Calculated properties

Compound  Functional  Remark  Result
amorphous Y75Ti16Zr9 oxide  r2SCAN+rVV10  a learned potential made the glass  mass density ρ$_m$ 5.127 g cm⁻³; Young's modulus E 125 GPa; average number of nearest neighbors per cation 6.35; bond length (mean) 2.240 Å; energy of formation -3.76 eV per atom
amorphous Hf95Al5 oxide  r2SCAN+rVV10  a learned potential made the glass  mass density ρ$_m$ 9.187 g cm⁻³; Young's modulus E 157 GPa; average number of nearest neighbors per cation 6.34; bond length (mean) 2.095 Å; energy of formation -3.70 eV per atom
glassy Sb$_8$Te$_{75}$Se$_{17}$ (at.%)  r2SCAN+rVV10  a learned potential made the glass  mass density ρ$_m$ 5.569 g cm⁻³; Young's modulus E 18.6 GPa; mean coordination number ⟨r⟩ 2.30; bond length (mean) 2.778 Å; energy of formation 0.0725 eV per atom
amorphous As39Ga11.5Se49.5  a learned potential  -  ρ$_{mass}$ 4.463 g cm⁻³; total atom concentration 35.21 atoms/nm³; average coordination 2.706
amorphous Ga40In40Si20 oxide  r2SCAN+rVV10  a learned potential made the glass  mass density ρ$_m$ 5.299 g cm⁻³; Young's modulus E 97.8 GPa; average number of nearest neighbors per cation 4.83; bond length (mean) 1.968 Å; energy of formation -2.12 eV per atom
glassy HfO$_2$–Nb$_2$O$_5$ (86.4 mol% HfO$_2$, 13.6 mol% Nb$_2$O$_5$)  r2SCAN+rVV10  a learned potential made the glass  mass density ρ$_m$ 8.103 g cm⁻³; Young's modulus E 131 GPa; average number of nearest neighbors per cation 6.29; bond length (mean) 2.076 Å; energy of formation -3.49 eV per atom
glassy SiO$_2$–BaO (73 mol% SiO$_2$, 27 mol% BaO)  r2SCAN+rVV10  a learned potential made the glass  mass density ρ$_m$ 3.343 g cm⁻³; Young's modulus E 54.6 GPa; average number of nearest neighbors per cation 4.92; bond length (mean) 2.110 Å; energy of formation -3.10 eV per atom
amorphous Si75Ba10Ti9B6 oxide  r2SCAN+rVV10  a learned potential made the glass  mass density ρ$_m$ 2.665 g cm⁻³; Young's modulus E 53.7 GPa; average number of nearest neighbors per cation 4.30; bond length (mean) 1.845 Å; energy of formation -3.01 eV per atom
amorphous Hf51Ti32Al17 oxide  r2SCAN+rVV10  a learned potential made the glass  mass density ρ$_m$ 6.919 g cm⁻³; Young's modulus E 139 GPa; average number of nearest neighbors per cation 5.89; bond length (mean) 2.016 Å; energy of formation -3.50 eV per atom
amorphous In59Zn27Ga14 oxide  r2SCAN+rVV10  a learned potential made the glass  mass density ρ$_m$ 6.419 g cm⁻³; Young's modulus E 103 GPa; average number of nearest neighbors per cation 5.10; bond length (mean) 2.092 Å; energy of formation -1.75 eV per atom
glassy Y$_2$O$_3$–Nb$_2$O$_5$ (86 mol% Y$_2$O$_3$, 14 mol% Nb$_2$O$_5$)  r2SCAN+rVV10  a learned potential made the glass  mass density ρ$_m$ 5.129 g cm⁻³; Young's modulus E 115 GPa; average number of nearest neighbors per cation 6.23; bond length (mean) 2.249 Å; energy of formation -3.69 eV per atom
non-crystalline Fe$_{48}$Co$_{21}$Zr$_9$B$_{22}$ (at.%)  r²SCAN  a learned potential made the glass  mass density ρ$_m$ 7.417 g cm⁻³; mean coordination number ⟨r⟩ 12.0; bond length (mean) 2.503 Å; energy of formation -0.0512 eV per atom
glassy Ge$_{32}$As$_{11}$Te$_{57}$ (at.%)  r2SCAN+rVV10  a learned potential made the glass  mass density ρ$_m$ 5.357 g cm⁻³; Young's modulus E 23.5 GPa; mean coordination number ⟨r⟩ 2.77; bond length (mean) 2.649 Å; energy of formation 0.0624 eV per atom
glassy Ta$_2$O$_5$–HfO$_2$–La$_2$O$_3$ (49.2 mol% Ta$_2$O$_5$, 36.1 mol% HfO$_2$, 14.8 mol% La$_2$O$_3$)  r2SCAN+rVV10  a learned potential made the glass  mass density ρ$_m$ 7.872 g cm⁻³; Young's modulus E 97.7 GPa; average number of nearest neighbors per cation 6.20; bond length (mean) 2.121 Å; energy of formation -3.32 eV per atom
glassy Ge$_{18}$Sb$_{29}$Te$_{53}$ (at.%)  r2SCAN+rVV10  a learned potential made the glass  mass density ρ$_m$ 5.730 g cm⁻³; Young's modulus E 22.8 GPa; mean coordination number ⟨r⟩ 2.82; bond length (mean) 2.827 Å; energy of formation 0.0301 eV per atom
non-crystalline Fe$_{56}$Sc$_{13}$B$_{31}$ (at.%)  r²SCAN  a learned potential made the glass  mass density ρ$_m$ 6.065 g cm⁻³; mean coordination number ⟨r⟩ 11.6; bond length (mean) 2.490 Å; energy of formation -0.107 eV per atom